{"formula": "amorphous Si₃N₄, surface groups: 4.3 NH₂/nm² + 4.3 NH/nm²", "case": "reaction N-H* + Ir(acac)3 → N-Ir(acac)2* + Hacac (Ir(acac)3 = tris(acetylacetonato)iridium), surface cell area 2.33 nm², p = 10 Pa", "xc": "transition-state theory on rev-vdW-DF2//r2SCAN+rVV10", "remark": "this method missed its lab check on sticking probabilities; its edge-sharing tetrahedra may be unusually reactive; one patch of a glass that a learned potential made; the slab has a lower form", "Arrhenius parameter E_a for the rate constant from the adsorbed state at 250 °C [eV]": 1.69, "log10 of the first-order rate constant for reaction of the adsorbed species, in s⁻¹, at 250 °C": -4.2, "log10(k_−1/s⁻¹) for the reverse step at 250 °C": 4.8, "log10 of the probability of reaction per gas-surface collision at 250 °C": -15.9}
{"formula": "bare TiN(100)", "case": "reaction [C4H3S]* + Mo(CO)6 → [C4H3S]Mo(CO)5* + CO at a full inhibitor layer of thiophene (bound by thiophene → C4H3S* + ½ H2; 3.9 per nm²), 1.78 nm² cell, gas at 10 Pa", "xc": "transition-state theory on rev-vdW-DF2//r2SCAN+rVV10", "remark": "not checked against measurements; its electronic state is in doubt; with estimated vibrations", "Arrhenius parameter E_a for the rate constant from the adsorbed state at 250 °C [eV]": 1.17, "log10 of the first-order rate constant for reaction of the adsorbed species, in s⁻¹, at 250 °C": -0.7}
{"formula": "OH-terminated amorphous HfO₂ (6.7 OH nm⁻²)", "case": "reaction [C8H17O3P]H* + HfCp(NMe2)3 → [C8H17O3P]Hf(C5H5)(NMe2)2* + HNMe2 (HfCp(NMe2)3 = (cyclopentadienyl)tris(dimethylamido)hafnium) at a full inhibitor layer of octylphosphonic acid (bound by OctPO3H2 + OH* → PC8H17O3* + H* + H2O; 5.0 per nm²), less one molecule per cell,, surface cell area 1.19 nm², p = 10 Pa", "xc": "transition-state theory on r2SCAN+rVV10", "remark": "not checked against measurements; from a constrained structure, not a true saddle; one patch of a glass that a learned potential made; the reference layer relaxed to a lower form; with estimated vibrations", "Arrhenius parameter E_a for the rate constant from the adsorbed state at 250 °C [eV]": 4.72, "log₁₀ of the Arrhenius prefactor for the surface reaction starting from the adsorbed state, in s⁻¹, at 250 °C": 8.1, "log10 of the first-order rate constant for reaction of the adsorbed species, in s⁻¹, at 250 °C": -37.4, "log10 of the probability of reaction per gas-surface collision at 250 °C": -50.2}
{"formula": "OH-terminated amorphous Al₂O₃ (7.2 OH nm⁻²)", "case": "reaction O-H* + ZnEt2 → O-ZnEt* + C2H6 (ZnEt2 = diethylzinc) at a full inhibitor layer of (dimethylamino)trimethylsilane (bound by SiMe3(NMe2) + H* → SiC3H9* + C2H7N; 2.7 per nm²), surface cell area 1.11 nm², p = 10 Pa", "xc": "transition-state theory on r2SCAN+rVV10", "remark": "not checked against measurements; one patch of a glass that a learned potential made; the slab has a lower form; with estimated vibrations", "Arrhenius parameter E_a for the rate constant from the adsorbed state at 250 °C [eV]": 0.58, "log₁₀ of the Arrhenius prefactor for the surface reaction starting from the adsorbed state, in s⁻¹, at 250 °C": 12.1, "log10 of the first-order rate constant for reaction of the adsorbed species, in s⁻¹, at 250 °C": 6.5, "log10(k_−1/s⁻¹) for the reverse step at 250 °C": -2.6, "log10 of the probability of reaction per gas-surface collision at 250 °C": -4.4}